Calculated properties

formula; space group; system; functional; c44 [GPa]; Hill-averaged Poisson ratio; longitudinal wave velocity of the polycrystalline aggregate [km s⁻¹]; transverse elastic wave velocity in the polycrystal [km s⁻¹]; Debye temperature derived from elastic moduli [K]
Hf8NiCu3; P4/mmm; -; PET-OMat-S (machine-learned potential); 65.06; 0.315; 3.872; 2.013; 253.4
Li2RbSbCl6; R-3, rhombohedral; -; SevenNet-l3i5 (machine-learned potential); 4.60; 0.294; 3.051; 1.647; 175.5
YCaPTe; R3m, rhombohedral; lattice fixed to that of CaLaPTe; SevenNet-0 (machine-learned potential); 23.83; 0.263; 4.367; 2.476; 263.5
ZrPt2In5; I4/mmm; -; PET-OMat-S (machine-learned potential); 34.02; 0.349; 3.405; 1.641; 200.1
PtMn3Nb2; P63/mmc, hexagonal; -; PET-OMat-S (machine-learned potential); 76.59; 0.338; 5.415; 2.678; 371.4
ordered Mg0.25Hg0.75S; P-43m, cubic; -; LDA; 18.47; 0.416; 3.574; 1.356; 158.5
Ni3Sb; P63/mmc, hexagonal; -; MACE-MPA-0 (machine-learned potential); 46.08; 0.342; 4.914; 2.409; 343.1
SnAl2MnO6; R3, rhombohedral; -; rigid-ion Morse (force field); 74.03; 0.288; 7.464; 4.071; 627.1